Simulation summary

With LDA+SOC, we obtain for trigonal LiScSTe (P3m1, trigonal) a formation energy from the elements of -1.50 eV per atom. Calculations on TaRu5Si4 (P4/mmm) (at 8 GPa) with HSEsol (remark: without LO-TO splitting) yield a highest optical phonon frequency at Γ of 496 cm^-1. With r²SCAN, we obtain for orthorhombic B<sub>3</sub>Sb<sub>2</sub>P (Cmc2<sub>1</sub>, orthorhombic) a total (electronic + ionic) dielectric constant of 11.0. Calculations on monoclinic Zn<sub>3</sub>Al (C2/m, monoclinic) (+2% biaxial strain in the (010) plane) with LDA yield a mean atomic volume of 14.4 Å³ per atom. Calculations on triclinic MgGa<sub>2</sub>Se<sub>3</sub>Te (P1, triclinic) (+1.5% uniaxial strain along [010]) with PBEsol yield a total (electronic + ionic) dielectric constant of 10.5. Calculations on monoclinic Pb<sub>6</sub>S<sub>5</sub>Te (C2/m, monoclinic) with r2SCAN+rVV10 (remark: doubtful) yield an electron effective mass m* of 0.17 m_0. With GFN1-xTB (tight binding), we obtain for Ga3Al2As3P2 (Cm) (+1.5% shear strain between [001] and [010]) a strain energy E<sub>s</sub> of 0.659 meV per atom and a shear stress of 0.630 GPa. Calculations on tetragonal CsRbGeBr<sub>3</sub>Cl (I4mm, tetragonal) with r²SCAN (remark: doubtful: the cell and its end members may not have kept one structure) yield an alloy formation enthalpy from the I4mm parent compounds CsRbGeBr<sub>4</sub> and CsRbGeCl<sub>4</sub> of 14.65 meV per atom. Calculations on tetragonal MnRh<sub>2</sub>Al<sub>3</sub> (P4/mmm, tetragonal) (+3% biaxial strain in the (110) plane) with PBEsol (remark: without LO-TO splitting) yield a highest optical phonon frequency at Γ of 388 cm^-1. With MACE-MPA-0 (machine-learned potential), we obtain for monoclinic Ru<sub>2</sub>Co<sub>2</sub>Ni (P2/m, monoclinic) a B<sub>0</sub> of 235 GPa. Calculations on tetragonal Rb<sub>2</sub>YH<sub>5</sub> (I4mm, tetragonal) with r²SCAN (remark: doubtful: it relaxed to a cell whose proportions differ from the given one's by over 8%) yield a lowest optical-branch frequency at the BZ center (negative for an imaginary mode) of -173.6 cm^-1, a mean high-frequency relative permittivity of 2.213, a polarization-averaged long-wavelength refractive index of 1.488 and a birefringence Δn (n<sub>e</sub> − n<sub>o</sub>) of -0.043. Calculations on tetragonal Cs<sub>2</sub>HfBr<sub>5</sub>I (I4mm, tetragonal) (-1% uniaxial strain along [110]) with r2SCANh yield a theoretical E<sub>g</sub> (direct) of 3.797 eV.